{"formula": "Ni5Al3", "sg": "#65", "case": "0.2 at.% excess Al, with the a axis shorter than b", "xc": "r²SCAN + transition-state theory with r²SCAN vibrations", "remark": "this method missed its lab check on diffusion in compounds; a lower path may exist", "Arrhenius activation energy of the a-axis net-transport diffusion coefficient (not the tracer one) of Ni at 300 °C [eV]": 2.34, "lg D of Ni parallel to a at 100 °C, mass-transport diffusivity rather than tracer diffusivity, D in cm² s⁻¹": -34.1, "lg D of Ni parallel to a at 300 °C, mass-transport diffusivity rather than tracer diffusivity, D in cm² s⁻¹": -23.0, "lg D of Ni parallel to a at 400 °C, mass-transport diffusivity rather than tracer diffusivity, D in cm² s⁻¹": -20.0, "pre-exponential term D_0 of Ni diffusion along [100] (net transport, not tracer) [cm²/s]": 0.004, "activation volume ΔV* of the net-transport diffusion coefficient of Ni along a (not the tracer coefficient) [atomic volumes]": 0.76}
{"formula": "Al3Ni", "sg": "Pnma", "case": "0.2 at.% excess Al", "xc": "r²SCAN + transition-state theory with r²SCAN vibrations", "remark": "this method missed its lab check on diffusion in compounds; leaves out a mechanism that could be faster; a lower path may exist", "Arrhenius activation energy of the b-axis net-transport diffusion coefficient (not the tracer one) of Ni at 300 °C [eV]": 2.40, "log10 of the mass-transport (non-tracer) diffusion coefficient of Ni along the b axis in cm²/s at 100 °C": -34.9, "log10 of the mass-transport (non-tracer) diffusion coefficient of Ni along the b axis in cm²/s at 300 °C": -23.6, "log10 of the mass-transport (non-tracer) diffusion coefficient of Ni along the b axis in cm²/s at 400 °C": -20.5, "frequency factor D_0 of the nickel net-transport diffusivity (not the tracer value), b-axis direction [cm²/s]": 0.003, "b-axis diffusion activation volume of Ni for net transport, not tracer diffusion [atomic volumes]": 0.37}